When the gas-phase dissociation TaCl4(OPh)⁺ → TaCl4 + OPh⁺ is calculated with ωB97M-V//ωB97X-D3(BJ) (remark: not checked against measurements), the energy change on dissociation at 0 K is 3.36 eV.

We ran ωB97M-V//ωB97X-D3(BJ) on the gas-phase dissociation InMe2(SiMe3)⁻ → InMe2 + SiMe3⁻ (remark: not checked against measurements) and found that its energy change on dissociation at 0 K is 2.23 eV.

We ran ωB97M-V//ωB97X-D3(BJ) on the gas-phase reaction IrCl₄⁻ → IrCl₃ + Cl⁻ (remark: not checked against measurements) and found that its energy change on dissociation at 0 K is 3.33 eV.

When gas-phase Ga-atom loss from the Ga(OH₂)⁺ cation to form H₂O⁺ is calculated with ωB97M-V//ωB97X-D3(BJ) (remark: not checked against measurements), the energy change on dissociation at 0 K is 7.59 eV.

We ran ωB97M-V//ωB97X-D3(BJ) on the gas-phase dissociation Nb(NMe2)2⁻ → Nb(NMe2)⁻ + NMe2 (remark: not checked against measurements) and found that its energy change on dissociation at 0 K is 3.30 eV.

We ran ωB97M-V//ωB97X-D3(BJ) on the gas-phase dissociation AlF3(CO)⁺ (in loosely held pieces) → AlF2(CO) + F⁺ (remark: not checked against measurements; DFT may falsely share the charge between the ion's pieces) and found that its energy change on dissociation at 0 K is 11.47 eV.

We ran ωB97M-V//ωB97X-D3(BJ) on the gas-phase dissociation Hacnac⁻ → CH3NHC(CH3)CHCO⁻ + CH3 (parent molecule: 4-methylamino-3-penten-2-one) (remark: not checked against measurements; a ground state's spin is unsure; more diffuse functions might bind the anion more; the ion is at best metastable; a dipole-bound anion wouldn't show in this basis) and found that its energy change on dissociation at 0 K is 3.17 eV.

We ran ωB97M-V//ωB97X-D3(BJ) on the gas-phase dissociation IrCp(NMe3)⁻ (rearranged) → IrCp⁻ + NMe3 (remark: not checked against measurements) and found that its energy change on dissociation at 0 K is 0.80 eV.

We ran ωB97M-V//ωB97X-D3(BJ) on the gas-phase dissociation NHSiMe3⁻ → SiMe3 + NH⁻ (parent molecule: trimethylsilylaminyl radical) (remark: not checked against measurements) and found that its energy change on dissociation at 0 K is 5.49 eV.

When the gas-phase dissociation GeCl3(NEt2)⁻ → GeCl3⁻ + NEt2 is calculated with ωB97M-V//ωB97X-D3(BJ) (remark: not checked against measurements), the energy change on dissociation at 0 K is 0.56 eV.

When the gas-phase dissociation HfMe(OMe)⁺ → HfMe⁺ + OCH3 is calculated with ωB97M-V//ωB97X-D3(BJ) (remark: not checked against measurements; spin-contaminated), the energy change on dissociation at 0 K is 5.21 eV.

When the gas-phase dissociation CF3OCF=CF2⁻ → CF3OCFCF + F⁻ (parent molecule: perfluoro(methyl vinyl ether)) is calculated with ωB97M-V//ωB97X-D3(BJ) (remark: not checked against measurements), the energy change on dissociation at 0 K is 2.50 eV.

When the gas-phase fragmentation of precursor ion [Au(PF₃)]⁻ to product ion [PF₃]⁻ by neutral loss of Au is calculated with ωB97M-V//ωB97X-D3(BJ) (remark: not checked against measurements), the energy change on dissociation at 0 K is 2.88 eV.

We ran ωB97M-V//ωB97X-D3(BJ) on the gas-phase dissociation BCl2(StBu)⁻ → BCl2 + StBu⁻ (remark: not checked against measurements) and found that its energy change on dissociation at 0 K is 2.64 eV.

When the fragmentation pathway [PtOBr₂]⁺ → PtBr₂ + [O]⁺ (gas phase) is calculated with ωB97M-V//ωB97X-D3(BJ) (remark: not checked against measurements), the energy change on dissociation at 0 K is 6.56 eV.

We ran ωB97M-V//ωB97X-D3(BJ) on the gas-phase reaction RhOF⁻ → RhF⁻ + O (remark: not checked against measurements; a ground state's spin is unsure) and found that its energy change on dissociation at 0 K is 5.54 eV.

When the gas-phase dissociation V(OH)⁻ → V + OH⁻ is calculated with ωB97M-V//ωB97X-D3(BJ) (remark: not checked against measurements; a ground state's spin is unsure), the energy change on dissociation at 0 K is 3.35 eV.

We ran ωB97M-V//ωB97X-D3(BJ) on the gas-phase dissociation Si(CH2tBu)F3⁺ (in loosely held pieces) → SiF3 + CH2tBu⁺ (rearranged) (remark: not checked against measurements) and found that its energy change on dissociation at 0 K is 0.90 eV.

When the gas-phase dissociation Ni(N2)⁺ → Ni + N2⁺ is calculated with ωB97M-V//ωB97X-D3(BJ) (remark: not checked against measurements; unsure, as CCSD(T) disagrees), the energy change on dissociation at 0 K is 9.56 eV.

When the fragmentation pathway [HfCl₃I]⁺ → HfCl₂I + [Cl]⁺ (gas phase) is calculated with ωB97M-V//ωB97X-D3(BJ) (remark: not checked against measurements), the energy change on dissociation at 0 K is 8.35 eV.

When the gas-phase dissociation Sn(OH)(dmap)⁺ → Sn(OH) + dmap⁺ (rearranged) (dmap: 1-dimethylamino-2-propoxo) is calculated with ωB97M-V//ωB97X-D3(BJ) (remark: not checked against measurements), the energy change on dissociation at 0 K is 1.11 eV.

When the gas-phase reaction AsH₂(SH)⁻ → AsH(SH)⁻ + H is calculated with ωB97M-V//ωB97X-D3(BJ) (remark: not checked against measurements), the energy change on dissociation at 0 K is 1.79 eV.

When the gas-phase dissociation n-Si4H10⁺ → SiH3SiH2SiH2SiH2 + H⁺ (parent molecule: tetrasilane) is calculated with ωB97M-V//ωB97X-D3(BJ) (remark: not checked against measurements), the energy change on dissociation at 0 K is 8.47 eV.

When the gas-phase reaction PtCl₄⁻ → PtCl₃⁻ + Cl is calculated with ωB97M-V//ωB97X-D3(BJ) (remark: not checked against measurements), the energy change on dissociation at 0 K is 2.74 eV.